DFT results

amorphous phase of In-Ga-Zn-O with 1:3:2 cation stoichiometry, O atom (neighbours Ga at 1.84 Å (which has 4 O), Zn at 1.90 Å (3 O), Zn at 2.13 Å (4 O), In at 2.37 Å (6 O); 3.01 Å from the defect) at an O vacancy (charge +2; the missing O was bonded to 1 In, 1 Ga and 1 Zn; nearest metals Zn at 2.4 Å, In at 2.9 Å, Ga at 3.2 Å, Ga at 3.3 Å and Ga at 3.4 Å)
functional: LAK ΔSCF on r²SCAN geometries
remark: not checked against measurements; a learned potential made the glass; without the cell's charged background, about 0.2 eV higher per unit of positive charge
core-level O 1s binding-energy shift (relative to its element's mean in the defect-free film): 0.77 eV

bare W(110), inhibitor layer of pinacolborane (bound by HBpin → BC6H12O2* + ½ H2), 1.48 nm² cell
functional: optB88-vdW//r²SCAN+rVV10
remark: r2SCAN+rVV10 missed its lab check on layers' densities and losses; its electronic state is in doubt; this form may be reached only by further steps
reaction energy per added molecule (from 2.7 to 3.4 per nm²): 3.08 eV